Calculated properties

Q: What does DFT-r2SCAN give for a phosphorus substitutional on selenium (next to 2 Hf and 1 V) in Hf2Se10V2Zr (No. 12) (5% P-doped) (remark: doubtful: the cells may differ in a second way, such as a distortion that only some of them made, so their differences needn't come from the stated change)?
A: The average DOS within approximately ±0.4 eV of the Fermi level is 0.346 states/eV per atom, the spin polarization near the Fermi level is 51.84 % and the total magnetic moment per cell is 3.85 Bohr magnetons.

Q: What does DFT-r2SCAN give for neutral germanium on the rhodium site in GeNiRh2 (No. 225) (cell size N_atoms = 32)?
A: The average DOS within approximately ±0.4 eV of the Fermi level is 0.792 states/eV per atom, the spin polarization near the Fermi level is -47.90 %, the total magnetic moment per cell is 7.811 Bohr magnetons and the largest local spin magnetic moment μ_spin is 0.743 Bohr magnetons.

Task: estimate the DFT-PBEsol result for In5S8 (No. 119).
Answer: average DOS within approximately ±0.4 eV of the Fermi level 0.698 states/eV per atom

Task: estimate the DFT-HSE06 result for a neutral carbon monovacancy (next to 2 Nb) in C3Nb2Y2 (No. 2) (cell size N_atoms = 35).
Answer: average DOS within approximately ±0.4 eV of the Fermi level 0.401 states/eV per atom